Calculated properties

1. α-quartz SiO2 (P3221), Hg atom occupying a Si lattice site, charge -1, spin 1/2, about C2 symmetry, nucleus: O with 1 Si at 1.59 Å and 1 Hg at 1.98 Å, 1.98 Å from the atom with the most spin, mean of 2 alike: HSE06 net p-electron spin within the atom's projector augmented-wave sphere 0.109 electrons
2. reaction MoH2Cp2* → MoH2(cyclo[CCHCHCHCH])(Cp)* + H* on Mo(111): harmonic transition-state theory on RPBE//rev-vdW-DF2 (remark: it probably has a faster way to split; only an estimate, as no saddle converged; further bonds break past the saddle) log10 of the fraction of gas-phase collisions with the surface that lead to reaction at 300 °C 0.0
3. cubic ZnS (F-43m) with Cl on 1.56% of the S sites (4.0×10²⁰ cm⁻³), periodic array of neutral dopants, at the undoped r2SCAN lattice, no spin-orbit coupling: r2SCAN (remark: not checked against measurements) Fermi level position above the CBM 0.716 eV
4. zircon (ZrSiO4), Ni interstitial: DD-RSH-CAM (remark: a lower state may be missing; this method missed its lab check on levels) zero-phonon line for hole capture in charge state +1 5.58 eV, structural relaxation energy after a defect of charge +1 captures a hole 1.47 eV, mean phonon energy ħω for hole capture at q = +1 67 meV, Huang–Rhys factor (lower bound) for hole capture in the +1 charge state 21.9, classical barrier for nonradiative hole capture in charge state +1 2.87 eV, luminescence peak if a centre of charge +1 captures a hole radiatively 4.11 eV
5. β-Si3N4(0001) terminated with 6.0 OH nm⁻² and 6.0 NH nm⁻², ordered monolayer of the silanetriol C6H3F5O3Si (O-H* + R-Si(OH)3 → O-Si(OH)2R* + H2O, R = pentafluorophenyl), 2 molecules/nm², 1 per cell: optB88-vdW on rev-vdW-DF2 geometries (remark: this kind of calculation missed its lab check; such changes were mostly too negative; the silanes aren't cross-linked) coating-induced vacuum level shift without band bending -1.21 eV
6. titanium-doped tetragonal-phase Hf0.25Zr0.75O2 (P42/nmc), doping level 6.25% of cation sites, zero external stress, random alloy modelled by one Zr23Hf7Ti2O64 SQS: r²SCAN+rVV10 average Bader charge of Ti 2.33 e, average Bader charge of Zr 2.70 e, average Bader charge of Hf 2.74 e, average Bader charge of O -1.34 e
7. surface reaction SiH3OCH(CH3)2_ads → CH3CH(CH3)O_ads + SiH3_ads at the Si/Ti-terminated (0001) surface of Ti5Si3: harmonic transition-state theory on rev-vdW-DF2 (remark: this method missed its lab check on barriers; the program warned about an electronic state; the barrier may be too low, as DFT didn't follow the whole path; it probably has a faster way to split) log10 k_f(200 °C) in s⁻¹ 10.3, log10 k_f(300 °C) in s⁻¹ 10.8, log10 k_f(400 °C) in s⁻¹ 11.2, base-10 logarithm of the per-site reverse rate constant in s⁻¹ at 300 °C and unit coverages -1.0, log10 of the fraction of gas-phase collisions with the surface that lead to reaction at 300 °C 0.0
8. AlN(0001) with OH and H2O coadsorbed in a 3:1 ratio and occupying all top-layer Al sites, band of the O-H stretch of OH bonded to Al (one mode per cell), lateral cell size 1.0 nm²: r²SCAN+rVV10 (remark: not checked against measurements; the slab has an unscreened polarization field; noisy force constants) absolute IR intensity A per cell (E-field perpendicular to the surface) 9.4 km/mol
9. gas-phase dissociative ionization e⁻ + MgCp(NEt2) → Mg(NEt2) + Cp⁺ + 2 e⁻: r²SCAN-D4//ωB97X-D3(BJ) (remark: not checked against measurements) thermodynamic threshold energy at 0 K 11.66 eV
10. P/ZrSi2(021) (Si-terminated surface), axes c < a < b, 1.6 P atoms/nm², most stable site: rev-vdW-DF2 (remark: this method missed its lab check on pure metals) phosphorus adsorption energy ΔE_ads referenced to PH3(g) − 3/2 H2(g) (negative values are exothermic) -1.49 eV
11. monoclinic ZrO2, pair made of a Nb atom occupying a Zr lattice site and a Sc atom occupying a Zr lattice site, charge 0, atom: O with 1 Nb at 1.88 Å, 1 Sc at 2.17 Å and 1 Zr at 2.22 Å, 1.9 Å from the defect: PBEsol ΔSCF on r²SCAN geometries (remark: such values missed their lab check) O 1s XPS chemical shift vs. the equivalent site in the defect-free crystal 0.35 eV, O 1s XPS chemical shift vs. the mean of all oxygen sites in the defect-free crystal 0.13 eV
12. low-density a-InGaZnO4 (ρ = 4.75 g/cm³), H atom (neighbours Ga at 1.62 Å (which has 3 O), Zn at 1.90 Å (3 O); nearest O at 2.66 and 2.79 Å) at an O vacancy holding two H (charge 0; as two H on metals; the missing O was bonded to 1 In and 3 Zn; nearest metals Zn at 1.8 Å, In at 1.9 Å, Zn at 2.0 Å, Zn at 3.2 Å and Zn at 3.2 Å): HSE06 on r²SCAN geometries (remark: such values missed their lab check, which had only other elements; a learned potential made the glass; includes a lasting rearrangement of the glass) ²H quadrupole coupling constant C_Q 0.080 MHz, electric field gradient asymmetry parameter 0.05
13. anatase-type TiO2 containing 1 interstitial H and 1 Ti-site Lu for every 16 formula units, zero-stress geometry in Pm, lowest-energy atomic arrangement found, directions of the perfect anatase cell, taking a ≤ b: PBEsol (remark: not checked against measurements; includes local shifts around the defects) polar displacement parallel to a averaged over titanium sites 0.006 angstrom, mean Ti polar displacement ⟨u_b⟩ 0.000 angstrom, average polar displacement of Ti along c 0.003 angstrom, ionic dipole moment per unit volume from formal charges 0.3 μC/cm2
14. reaction Ir(hfac)(CO)2(g) + 1/2 SiH(CH3)3(g) → Ir(s) + 1/2 Si(CH3)3(OC(CF3)(CHC(CF3)(O)))(g) + 1/2 Hhfac(g) + 2 CO(g), Hhfac: hexafluoroacetylacetone (enol), hfac: hexafluoroacetylacetonate: RPBE//rev-vdW-DF2 (remark: this method missed its lab check, putting depositions too far uphill) electronic contribution to the reaction energy 1.08 eV, Gibbs free energy change at 200 °C for gaseous reactants and products each at 1 bar -0.11 eV, Gibbs free energy change at 300 °C for gaseous reactants and products each at 1 bar -0.34 eV, Gibbs free energy change at 400 °C for gaseous reactants and products each at 1 bar -0.57 eV
15. interstitially incorporated Ni in amorphous Zr2Al2O7, averaged over the lowest-energy site in each cell: DD-PBE0 on r²SCAN geometries (remark: not checked against measurements; a learned potential made the glass) E(3+/2+) - E_VBM 1.17 eV, E(2+/+) - E_VBM 3.76 eV
16. hydroxylated rutile SnO2(110) with 4.7 terminal OH and 4.7 bridging OH per nm², reaction O-In(acac)2* + H2O → O-In(OH)(acac)* + Hacac (co-reactant's ligand exchange; following O-H* + In(acac)3 → O-In(acac)2* + Hacac; the grafted In is bonded to one O and one OH of the surface), 1.29 nm² slab cell: r²SCAN+rVV10 (remark: not checked against measurements; other bonds change too; sensitive to the slab's thickness) energy of the separated products relative to the separated reactants 0.58 eV, product-complex energy relative to the separated reactants (products adsorbed, not yet desorbed) -0.68 eV, energy needed to release the adsorbed product into the gas phase 1.26 eV